First-principles data

When SiO2 (I-4, No. 82) (+0.75% biaxial strain parallel to (110)) is calculated with non-SCC DFTB (tight binding) (remark: doubtful), the strain energy per atom is 0.351 meV atom⁻¹ and the average of the two in-plane principal stresses (tension taken as positive) is 0.509 GPa.